Calculated properties

Nb3 Ta1 (Fm-3m) | DFT-PBE | DOS within ~0.2 eV of E_F 1.506 states/eV per atom | Fermi-surface average of v_F 5.219 10⁵ m/s
Ga3AlO6 (R3), Zn substituting for Ga (site 1 of 3), 1 in 12 | r2SCAN+rVV10 | net spin magnetization integrated over the cell 1 μ_B | maximum site-projected spin moment 0.126 μ_B
3R-WS2 (R3m), sheet, 1 layer | DFT-PBE | calculated minimum direct energy gap 1.918 eV [expt.: bulk WS2 (3R, R3m): smallest direct gap = 2.06 eV (77 K, A exciton transition energy, exciton binding not added)]
Ge1 Ni2 Si1 (P2₁), (001) surface, 9.2 Å film | DFT-PBEsol | E_vac − E_F 4.6 eV
Ag1 Mg2 (P6₃/mmc) | DFT-PBEsol | ΔH_f 0.2 eV/atom
HfTaC2 (R-3m), neutral C vacancy (next to 6 Hf), 32-atom cell, from the pure elements | WC (remark: doubtful: it includes the strain energy of another functional's geometry) | energy of formation 1.7 eV
Ga1 Sb1 (P3m1), neutral vacant gallium site (Va_Ga), 36-atom cell, Sb-rich | PET-OMAD-S+D3(BJ) (machine-learned potential) | energy of formation 1.7 eV
Mg3In2SiO8 (Cm) | rSCAN (remark: doubtful) | directional harmonic mean hole mass ⟨1/m_h*⟩⁻¹ 6.347 m₀